Computed values

formula & system & theory & remark & nuclear quadrupole coupling constant C_Q of ¹⁷O [MHz] \\
\hline
amorphous phase of InGaZnO$_4$ (270 K/ps quench) & O atom (bonded to 1 In, 1 Ga and 1 Zn; 3.85 Å from the defect) at an O vacancy holding one H (charge -1; as H on metal; the missing O was bonded to 1 In and 2 Ga; nearest metals Ga at 1.7 Å, Ga at 1.8 Å, In at 2.5 Å, Ga at 3.4 Å and Zn at 3.4 Å) & HSE06 on r2SCAN geometries & such values missed their lab check; a learned potential made the glass; metals trap two of the electrons, and in HSE06 such forms are almost never as stable as charge +1; includes a lasting rearrangement of the glass & 5.47 \\